r2SCAN+U+rVV10 run on CuO2 (space group No. 61) finished: magnetic moment per atom = 0.00 μ_B/atom
r2SCAN+rVV10 run on SbF3 (space group Ama2) finished: magnetic moment per atom = 0.00 μ_B/atom